Computed values

formula	space group	system	theory	minimum Pd–Pd nearest-neighbor distance [Å]	minimum Pd–Ir nearest-neighbor distance [Å]	minimum Ir–Ir nearest-neighbor distance [Å]
Ir	Fm-3m	randomly placed Pd atoms on Ir sites, 12.0 per 100 lattice sites	DFT (PBEsol)	2.70	2.68	2.64